Simulation summary

When the germanium-vacancy pair (Ge$_\text{Si}$–V$_\text{C}$) in 4H-SiC (P6$_{3}$mc, #186) (hk pair with h on the Si sublattice and k on the C sublattice, net magnetic moment 1 μB when the charge is -1 and 0 μB when it is -2) is calculated with DFT-HSE06, the charge-state transition level (2-/-) referenced to the VBM is 2.75 eV and the charge-state transition level (2-/-) under the CBM is 0.39 eV.

We ran DFT-r2SCAN on the carbon-vacancy pair (C$_\text{O}$–V$_\text{O}$) in α-Al$_{2}$O$_{3}$ (net magnetization 0 μB (q = +2), 1 μB (q = +1), metastable geometry for q = +1) (remark: it has rearranged away from the named sites; this method missed its lab check) and found that its charge-state transition level (+/2+) referenced to the VBM is 2.33 eV and its charge-state transition level (+/2+) under the CBM is 4.82 eV.

When B on Mg's site in MgZn3Se4 (P-43m) (an ordered alloy) is calculated with HSE06 + a hydrogenic model with r2SCAN's band mass (remark: the host's gap may be too narrow; this method missed its lab check), the charge-state transition level (0/+) referenced to the VBM is 2.61 eV and the charge-state transition level (0/+) under the CBM is 0.03 eV.

We ran DFT-HSE06 on the boron-hydrogen pair (B$_\text{Be}$–H$_\text{i}$) in wurtzite BeO (P6$_{3}$mc, #186) (ground-state configuration in each charge state) (remark: not checked against measurements) and found that its charge-state transition level (2-/0) referenced to the VBM is 7.63 eV, its pressure coefficient of the energy separation from the VBM up to the (0/-2) level is 37 meV/GPa and its ∂(E$_{CBM}$ − ε(0/-2))/∂P is 13 meV/GPa.

We ran DFT-HSE06 on Ni_ads on free-standing monolayer puckered SnSe (remark: the same atoms are lower as another defect; such values missed their lab check) and found that its charge-state transition level (0/+) referenced to the VBM is 0.77 eV, its charge-state transition level (0/+) under the CBM is 0.83 eV, its defect level ε(+1/0) with respect to the vacuum level is -4.01 eV, its charge-state transition level (-/0) referenced to the VBM is 1.35 eV, its charge-state transition level (-/0) under the CBM is 0.25 eV and its defect level ε(0/-1) with respect to the vacuum level is -3.43 eV.

We ran DFT-r2SCAN on Ba on Hf's site next to Ta on Hf's site in monoclinic HfO2 (P21/c) (net spin 0 μB at charge +1 and 1 μB at charge 0) (remark: one charge is never the lowest (negative U); this method missed its lab check) and found that its charge-state transition level (0/+) referenced to the VBM is 0.51 eV and its charge-state transition level (0/+) under the CBM is 4.07 eV.

We ran DFT-r2SCAN on the hafnium-oxygen pair (Hf$_\text{La}$–O$_\text{i}$) in A-La$_{2}$O$_{3}$ (ground-state configuration in each charge state) (remark: one charge would lose its carrier to a band; not checked against measurements) and found that its charge-state transition level (+/2+) referenced to the VBM is -0.09 eV, its pressure coefficient of the energy separation from the VBM up to the (+2/+1) level is -23 meV/GPa and its ∂(E$_{CBM}$ − ε(+2/+1))/∂P is 24 meV/GPa.

When the carbon-zirconium pair (C$_\text{Si}$–Zr$_\text{Si}$) in low quartz (SiO$_{2}$) (ground-state configuration in each charge state) is calculated with DFT-HSE06 (remark: not checked against measurements), the charge-state transition level (0/+) referenced to the VBM is 1.34 eV, the pressure coefficient of the energy separation from the VBM up to the (+1/0) level is -153 meV/GPa and the ∂(E$_{CBM}$ − ε(+1/0))/∂P is 258 meV/GPa.